DFT results

At the rev-vdW-DF2//r²SCAN+rVV10 level, SnMe(NMe2)3 adsorbed on α-cristobalite SiO2(101) with 4.9 single silanols per nm² (coverage 0.61 per nm², intact) (remark: the same calculation in r2SCAN+rVV10 missed its lab check) shows an adsorption energy E_ads (negative = exothermic) of -1.34 eV. According to r²SCAN on r²SCAN+rVV10 geometries, a C atom (bonded to 3 H and Al, and to Si of the surface) of intact adsorbed AlHMe2 on clean Si(100)-p(2×2) surface with asymmetric dimers (coverage 0.85 per nm²) (remark: at best metastable, as a reacted form is lower) has a C Bader charge (ground state) of -0.98 e, an atoms-in-molecules (AIM) charge on C with the core vacancy present and its charge counted of -1.51 e and a Bader electron gain ΔN of the adsorbate in response to core ionization (overestimates the transferred charge) of 0.34. At the LAK on r²SCAN geometries level, an O atom (bonded to 2 Ga and 1 Zn at 1.85 to 1.98 Å) (the higher in coupling of 2 such) in amorphous In-Ga-Zn oxide (In:Ga:Zn = 1:3:2) (defect-free, quenched sample 1) (remark: such values missed their lab check; a learned potential made the glass) shows a ¹⁷O quadrupolar coupling constant C_Q of 4.57 MHz. At the scalar-relativistic r²SCAN level, an isolated pair of neutral Sc and Br atoms (lowest electronic state found, the interaction energy over the bare nuclei's repulsion) (remark: not checked against measurements) shows a screening function at r = 0.25 Å of 0.188, a screening function at r = 0.3 Å of 0.147, a screening function at r = 0.35 Å of 0.119, a screening function at r = 0.4 Å of 0.0967, a screening function at r = 0.45 Å of 0.0763 and a screening function at r = 0.5 Å of 0.0610. According to HSE06 on r²SCAN geometries, an O atom (bonded to 2 In and 1 Ga; 3.28 Å from the defect) at an O vacancy holding one H (charge +1; as H on metal; the missing O was bonded to 1 In and 2 Ga; nearest metals Ga at 2.1 Å, In at 2.3 Å, Ga at 2.7 Å, Ga at 3.3 Å and In at 3.5 Å) in a-InGaO (In:Ga = 3:1) (remark: such values missed their lab check; a learned potential made the glass) has a ¹⁷O quadrupolar coupling constant C_Q of 6.46 MHz. According to scalar-relativistic LDA, an isolated neutral N–N atom pair (lowest electronic state found, relative to the separate atoms) (remark: not checked against measurements) has an energy relative to the separated atoms at R = 0.25 Å of 756.7 eV, an energy relative to the separated atoms at R = 0.3 Å of 515.4 eV, an energy relative to the separated atoms at R = 0.35 Å of 370.5 eV, an energy relative to the separated atoms at R = 0.4 Å of 270.2 eV, an energy relative to the separated atoms at R = 0.45 Å of 193.7 eV and an energy relative to the separated atoms at R = 0.5 Å of 135.5 eV. At the ωB97M-V//ωB97X-D3(BJ) level, the gas-phase dissociation MnCp(NH2) → Mn(NH2) + Cp (remark: not checked against measurements; a ground state's spin is unsure) shows a bond dissociation energy (BDE) at 0 K of 3.49 eV. At the r²SCAN-D4//ωB97X-D3(BJ) level, the gas-phase electron-impact dissociative ionization CF3CH2OH + e⁻ → OH⁺ + CF3CH2 + 2e⁻ (parent molecule: 2,2,2-trifluoroethanol) shows a thermochemical threshold at 0 K of 16.74 eV. According to RPBE//rev-vdW-DF2, Cu(acac)2* → Cu(acac)* + acac* on Cu(111) (acac: acetylacetonate) (remark: the top lies below the separated reactants or products) has an energy of the activated complex relative to the reactant in the gas phase of 0.75 eV. At the HSE level, Te on O's site in monoclinic ZrO2 (P21/c) (on the O site with 4 Zr neighbours at a mean 2.21 Å, net spin 0 μB at charge +4 and 1 μB at charge +3) (remark: it has rearranged away from the named sites; one charge is never the lowest (negative U); an unsure charge correction; such barriers missed their lab check, and real ones can be far lower) shows an activation barrier for capture of an electron at charge +4, Marcus model of 0.11 eV. According to scalar-relativistic r²SCAN, a pair of neutral F and W atoms in vacuum (lowest electronic state found, relative to the separate atoms) (remark: not checked against measurements; lacks spin-orbit coupling, which matters here) has an energy relative to the separated atoms at R = 1.4 Å of 1.873 eV, an energy relative to the separated atoms at R = 1.5 Å of -1.531 eV and an energy relative to the separated atoms at R = 1.6 Å of -3.550 eV. According to r²SCAN ΔSCF on r²SCAN+rVV10 geometries, an O atom (in ClMoO2; bonded to Mo, and to Zn of the surface) of the adsorbed product of the step O-H* + MoO2Cl2 → O-MoO2Cl* + HCl on hydroxyl-terminated wurtzite ZnO(0001) with bridging OH at a surface density of 5.6 nm⁻² (coverage 0.92 per nm²) (remark: its lab check passed, but had no case like this; the slab has an unscreened polarization field; the slab's own field lowers the top's lines by roughly 0.2 eV against the substrate's; the product may have lower forms) has an initial-state O 1s chemical shift referenced to the substrate signal of 0.39 eV. According to transition-state theory on optB88-vdW//r²SCAN+rVV10, the reaction O-H* + HfCl4 → O-HfCl3* + HCl at a full inhibitor layer of butylamine (bound by BuNH2 + OH* → C4H10N* + H2O; 4.2 per nm²), less one molecule per cell, on non-crystalline HfO2 with 6.7 surface OH groups per square nanometer (1.19 nm² cell, gas at 10 Pa) (remark: not checked against measurements; an unconfirmed saddle; one patch of a glass that a learned potential made; with estimated vibrations) has an Arrhenius activation energy for reaction from the adsorbed state (250 °C) of 1.00 eV, a log10(k/s⁻¹) from the adsorbed state at 250 °C of 3.5, a log kb (base 10, backward reaction, s⁻¹) at 250 °C of 11.8 and a log10 of the fraction of impinging molecules that react at 250 °C of 0.0. According to PBE0-D3(BJ)//ωB97X-D3(BJ), the gas-phase oxidative addition CuCl + SiH2Cl2 → Cu(SiH2Cl)Cl2 (remark: the same calculation in ωB97M-V missed its lab check on activation energies) has a ΔH‡(298 K) relative to separated reactants on the triplet surface of 213.7 kJ mol⁻¹. According to LDA on r²SCAN geometries, the (110) antiphase boundary in cubic boron arsenide (BAs) (No. 216) (after sliding sideways from the ideal structure, with 10×10²⁰ free electrons per cm³) (remark: not checked against measurements) has a planar fault energy of 225 mJ/m². According to HISS, F on O's site in amorphous In-Ga-Zn oxide (In:Ga:Zn = 4:1:1) (at an O site originally bonded to Ga at 2.07 Å, In at 2.18 Å, In at 2.19 Å, In at 2.20 Å, Fermi level at the conduction band minimum, against ½F2 and ½O2) (remark: a learned potential made the glass; not checked against measurements; one site in one model) has a defect formation energy, q = +1 of -1.39 eV and a defect formation energy, q = -1 of 1.66 eV.